Calculated properties

Formula  Space group  System  Functional  Remark  Result  experiment
monoclinic Ge4 Hf1 N8 Si1  C2/m  -0.75% uniaxial strain along [001]  DFT (PBEsol)  -  hole mass (harmonic mean over directions) 0.453 m_e; energy relative to the unstrained cell 0.830 meV/atom; uniaxial stress, positive in tension -2.989 GPa  -
trigonal Ga3 In1 S1 Se3  P3m1  at 4 GPa  PBE+D3  -  hole mass (harmonic mean over directions) 0.222 m_e  -
triclinic Ga3 In5 O12  P1  -1% biaxial strain in the (001) plane  DFT (PBE)  doubtful  hole mass (harmonic mean over directions) 3.008 m_e  -
33R-SiC  -  -3% uniaxial strain along [1-100]  DFT-LDA  -  hole mass (harmonic mean over directions) 0.662 m_e; uniaxial stress, positive in tension -14.68 GPa  unstrained SiC (α, P63mc): hole mass 1 m_e (weighted average)
monoclinic Ge1 O8 Pb2 Si1  C2/m  on the lattice of Sn2GeSiO8  mBJ  -  hole mass (harmonic mean over directions) 0.863 m_e  -
Mg3Zn5Te8  Pm  -  DFT (r2SCAN)  -  hole mass (harmonic mean over directions) 0.314 m_e; energy relative to the Pmm2 order with 54% unlike pairs -2.892 meV/atom  -
Nb1 Re1 S6 W1  -  two-dimensional structure, +1.2% biaxial strain in its plane  DFT (r2SCAN)  -  hole mass (harmonic mean over directions) 3.516 m_e; energy relative to the unstrained cell 4.355 meV/atom; mean in-plane stress, positive in tension 2.030 N/m  -
tetragonal Ba1 O6 Sr1 Ti2  P4/mmm  +1.5% shear strain between [110] and [001]  DFT (r2SCAN)  doubtful  hole mass (harmonic mean over directions) 1.189 m_e  -
orthorhombic O5 Ta2  Pmmn  -0.75% uniaxial strain along [010]  DFT (r2SCAN)  -  hole mass (harmonic mean over directions) 2.193 m_e; energy relative to the unstrained cell 0.611 meV/atom; uniaxial stress, positive in tension -1.912 GPa  -
orthorhombic Hf1 O8 Ti2 Zr1  Pmm2  -  DFT-LDA  doubtful  hole mass (harmonic mean over directions) 1.113 m_e  -
GaAl2N3  Cmc21  +3% shear strain between [010] and [100]  DFT (PBEsol)  -  hole mass (harmonic mean over directions) 0.661 m_e; energy relative to the unstrained cell 3.561 meV/atom; shear stress 3.511 GPa  -
trigonal Hf1 O4 Ti1  P-3m1  -  DFT (r2SCAN)  -  hole mass (harmonic mean over directions) 1.454 m_e  -
fergusonite YNbO4  -  +2.25% uniaxial strain along [001]  r2SCAN+rVV10  -  hole mass (harmonic mean over directions) 1.728 m_e  -
LuScTa2O8  C2  -  r2SCAN+rVV10  -  hole mass (harmonic mean over directions) 2.145 m_e  -
rhombohedral Ga1 In2 O6 Sc1  R3  -  WC  -  hole mass (harmonic mean over directions) 2.005 m_e  -
tetragonal Ba1 Cu1 F1 S1  P4/nmm  on the lattice of BaCuSeF  WC  -  hole mass (harmonic mean over directions) 1.001 m_e  -